DFT results

Crystal; Symmetry; lab value; Functional; Result
Nb6Ru5Cu; Immm; -; r2SCAN meta-GGA; "ε2^inter(3 eV) 25; ε2^inter(5 eV) 15"
Sr₂Au₄In₃Bi; P-4m2; -; r2SCAN meta-GGA; "number of electrons in occupied 6s states per Bi atom 1.8; DOS-weighted average of E − EF over occupied Bi 6s states -11.01 eV; number of electrons in occupied 6p states per Bi atom 3.5; DOS-weighted average of E − EF over occupied Bi 6p states -3.19 eV"
CuPdO2; Pmna; -; r2SCAN meta-GGA; mean combined spin moment of each Cu atom and the polarization it induces 0.84 μB
RhIrPt6; P4/mmm; -; r2SCAN meta-GGA; D(EF) 1.60 per eV per atom
Ta₃Be₂; P4/mbm; -; r2SCAN meta-GGA; ρλ figure of merit along the worst transport axis 11.8 ×10⁻¹⁶ Ω m²
Sb₂OS₂; Cmc2₁; Sb2OS2 (kermesite, P-1): density = 4.68 g/cm³; r²SCAN+rVV10; "energy above the convex hull 102 meV/atom; cohesive energy Ec 3.52 eV/atom; density 5.03 g/cm3; E_form (SOC) -0.586 eV/atom"
TlYP2Se6; P21; -; r²SCAN+rVV10; barycentre of the filled part of the Se 4p band referenced to the valence band edge Ev -2.58 eV
C16H14N6O; P-1; -; r²SCAN+SOC; "energy separation of the spin-split valence bands 0.00 meV; spin-splitting parameter α of the valence band 0.00 eV Å; spin-orbit-induced spin splitting in the conduction band 0.00 meV; linear spin-splitting coefficient of the conduction band 0.00 eV Å"
Hf₂NiCu₃; P4mm; -; r2SCAN meta-GGA; "number of electrons in occupied 5d states per Hf atom 3.3; DOS-weighted average of E − EF over occupied Hf 5d states -2.78 eV; number of electrons in occupied 3d states per Ni atom 8.8; DOS-weighted average of E − EF over occupied Ni 3d states -2.06 eV; number of electrons in occupied 3d states per Cu atom 9.6; DOS-weighted average of E − EF over occupied Cu 3d states -3.69 eV"
C₁₆H₁₇N; P2₁; -; r²SCAN+rVV10; volume per atom 9.1 Å³/atom
Tl₃FeCl₅; I422; -; r²SCAN+U+rVV10; K0 24 GPa
ScNi₂Ge₂Si; I4/mmm; -; r2SCAN meta-GGA; "colour parameter L* 77; redness (a*) -1; b* value 2; chroma C* 2"
Gd₂CdS₄; Fd-3m; -; r²SCAN+rVV10; mean combined spin moment of each Gd atom and the polarization it induces 7 μB
BaZnOTe; P6₃mc; -; r²SCAN+rVV10; "m* of holes parallel to the (001) plane 0.49 m₀; c-axis hole mass mh,c 2.2 m₀"
BaIn₂P₂; P2/m; -; r²SCAN+rVV10; "energy above the convex hull 0.0 meV/atom; cohesive energy Ec 3.70 eV/atom; density 5.18 g/cm3"
Ag2CoBr4; I-42m; -; HSE06 hybrid DFT; calculated direct gap Eg^dir 3.17 eV